DD-RSH-CAM+SOC predicts that CaZrPbO5 (space group P-1) (+1.2% uniaxial strain along [100]) has a calculated min. direct gap of 4.212 eV.